Calculated properties

formula	symmetry	case	theory	remark	result
Be2Ir4GaAl	R-3m	-0.8% biaxial strain in the (0001) plane	LDA	-	average DOS within approximately ±0.2 eV of the Fermi level 0.275 states/eV per atom
SnSi2CGe2	Imm2	+3.6% biaxial strain in the (100) plane, other dimensions held	PBE	-	average DOS within approximately ±0.2 eV of the Fermi level 0.034 states/eV per atom; average in-plane stress (σxx + σyy)/2 (tensile > 0) 6.785 GPa
NbInS₂	P-6m2	-	r2SCAN	-	average DOS within approximately ±0.2 eV of the Fermi level 0.303 states/eV per atom
FeMnPtNi	P2/m	-	PBEsol	not the ground state	average DOS within approximately ±0.2 eV of the Fermi level 1.346 states/eV per atom; mean Fermi velocity ⟨vF⟩ 2.534 10⁵ m/s; maximum atom-resolved spin moment 2.402 μ_B